sodium aluminum tin arsenide Na<sub>2</sub>Al<sub>2</sub>SnAs<sub>4</sub> in P-42<sub>1</sub>m by r2SCAN+rVV10 => bulk modulus 52 GPa
rock-salt LaO in Fm-3m, (100) surface by r2SCAN => surface energy 0.85 J/m²
ZnInAsTe in R3m by r2SCANh => volume 28.4 Å³ per atom
strontium bismuth oxide Sr<sub>4</sub>Bi<sub>2</sub>O in I4mm by r2SCAN+rVV10 => shear modulus 27 GPa, Young's modulus 65 GPa
BiZn<sub>7</sub>O<sub>3</sub>F<sub>13</sub> in P2<sub>1</sub>, (100) facet by band alignment in G0W0 (on r2SCAN's bands) (remark: about 0.3 eV less on a face of like energy; a learned potential puts a cut that couldn't be used 0.06 J/m² lower) => ionisation energy by G0W0 9.87 eV, electron affinity by G0W0 at the most stable face 7.41 eV
cesium copper antimonide CsCu<sub>2</sub>Sb in C2/m by vdW-DF3-opt2 => magnetic moment 0.00 μB per atom
intermetallic Rh<sub>2</sub>CuGa<sub>4</sub> in R-3m, (11-20) facet by r2SCAN => surface energy 1.17 J/m²
Cu<sub>3</sub>Si (tricopper silicide) in I4/mmm by r2SCAN => shear modulus 66 GPa, Young's modulus 176 GPa
intermetallic Ba<sub>4</sub>RuZn in F-43m, spin-restricted by r2SCAN => density 5.45 g/cm³, cohesive energy 2.51 eV/atom, states at Fermi level 0.98 per eV per atom
Sc4NbGe3 in I4/mcm, (101) surface by LDA => surface energy 1.74 J/m²
CsRb3Cd4Cl12 in Im-3, (100) surface by r2SCAN+rVV10 => surface energy 0.52 J/m²
strontium hafnium zirconium oxide Sr<sub>2</sub>HfZrO<sub>6</sub> in P2<sub>1</sub>/c, copper in an interstitial position (Cu<sub>i</sub>) by r2SCAN, against HSE06's band edges => defect's donor level, below the conduction-band bottom 0.72 eV, defect's acceptor level, above the valence-band top 4.83 eV, defect's deepest level, from the nearer band edge 2.19 eV
W<sub>4</sub>Te<sub>7</sub>Se in P6<sub>3</sub>mc by r2SCAN+rVV10 => formation energy -0.14 eV per atom
GaB<sub>26</sub>As<sub>27</sub> in F-43m by r2SCAN => shear modulus 129 GPa, Young's modulus 295 GPa
Bi2NiO6 in P-31m by r2SCAN+U => magnetic moment 0.00 μB per atom
La<sub>9</sub>C<sub>48</sub>O<sub>8</sub> in P-3m1 by r2SCAN+rVV10 => shear modulus 79 GPa, Young's modulus 195 GPa
In2TeSe2 in C2 by r2SCAN+rVV10 => volume 27.7 Å³ per atom
Hf (hafnium) in P4<sub>1</sub>32 by r2SCAN => magnetic moment 0.00 μB per atom
intermetallic BaCu<sub>9</sub>Al<sub>4</sub> in Ima2 by r2SCAN => density 6.50 g/cm³, energy above competing phases 20 meV/atom, cohesive energy 3.88 eV/atom, states at Fermi level 0.39 per eV per atom
langasite-type Ba<sub>3</sub>Zn<sub>3</sub>(TeO<sub>6</sub>)(PO<sub>4</sub>)<sub>2</sub> by G0W0@r2SCAN => calculated band gap by G0W0 5.96 eV
zinc beryllium oxide ZnBe<sub>4</sub>O<sub>5</sub> in Imm2 by r2SCAN => magnetic moment 0.00 μB per atom
intermetallic NdZnAl<sub>3</sub> in I4mm by r2SCAN => surface energy of the lowest termination of the easiest face 1.09 J/m², work function of the lowest termination of the easiest face 4.05 eV, share of Al in the easiest face as seen from above 68 %
calcium thorium nitride Ca<sub>2</sub>ThN<sub>2</sub> in R-3m by r2SCAN+rVV10 => formation energy -1.29 eV per atom
lithium hafnium zirconium oxide Li<sub>4</sub>HfZrO<sub>6</sub> in C2 by HSE06 => magnetic moment 0.00 μB per atom